{"formula": "inward diffusion of H at the W(110) surface", "case": "1.8 H atoms/nm², from its most stable site up to 2.15 Å deep to that 2.15 to 4.3 Å deep", "xc": "r²SCAN+rVV10 on rescaled rev-vdW-DF2 geometries", "effective barrier for the overall process, ZPE not included [eV]": 0.39}
{"formula": "elementary step C2H5* + * → C2H4* + H* on θ-CuAl2(001) with Al termination", "xc": "harmonic transition-state theory on r²SCAN+rVV10//rev-vdW-DF2", "remark": "the same calculation in rev-vdW-DF2 missed its lab check on barriers", "base-10 logarithm of the forward reaction rate constant in s⁻¹ at 200 °C": -0.6, "base-10 logarithm of the forward reaction rate constant in s⁻¹ at 300 °C": 1.8, "base-10 logarithm of the forward reaction rate constant in s⁻¹ at 400 °C": 3.4, "log10 of the backward rate constant in site⁻¹ s⁻¹ at 300 °C and unit coverages": 2.4}